At the r2SCAN+rVV10 level, the (100) surface of rock-salt KCl [Fm-3m] shows a surface energy per unit area of 0.2 J m-2. When it is measured, the surface energy is 0.11 J/m² ((100) face, fracture energy, fracture experiments).
According to r2SCAN meta-GGA, a (1 1 1)-oriented surface of strontium dihydride [Fm-3m, no. 225] has a surface energy per unit area of 0.3 J m-2.
At the r2SCAN meta-GGA level, the (10-14) surface of WNiP2 [P63/mmc] (no spin) shows a surface energy per unit area of 1.6 J m-2.
At the r2SCAN meta-GGA level, a (0 0 1)-oriented surface of Sn6As2P3S [Cmmm, no. 65] shows a surface energy per unit area of 0.4 J m-2.
At the r2SCAN meta-GGA level, a (20-21)-oriented surface of PrPd6Si4 [P-6m2, no. 187] shows a surface energy per unit area of 1.2 J m-2.
At the r2SCAN meta-GGA level, a (1 1 1)-oriented surface of Nb6SnSb [Pm-3, no. 200] shows a surface energy per unit area of 2.1 J m-2.
According to r2SCAN meta-GGA, the (102) surface of HoScO3 [Pnma] has a surface energy per unit area of 1.6 J m-2.
At the r2SCAN meta-GGA level, a (1 1 0)-oriented surface of zincblende beryllium polonide shows a surface energy per unit area of 0.3 J m-2.
At the DFT (PBEsol) level, a (1 1 1)-oriented surface of Nb12AlGe2Te [Fm-3, no. 202] shows a surface energy per unit area of 1.9 J m-2.
At the r2SCAN meta-GGA level, a (3 1 0)-oriented surface of Ac3Cu2Ge4 [C2/m, no. 12] shows a surface energy per unit area of 0.9 J m-2.
According to r2SCAN meta-GGA, a (1 0 1)-oriented surface of palladium(II) oxide chloride [I4_1/amd, no. 141] has a surface energy per unit area of 0.6 J m-2.
According to r2SCAN+U, a (2 1 0)-oriented surface of perovskite potassium trifluoronickelate [Pm-3m, no. 221] has a surface energy per unit area of 0.8 J m-2.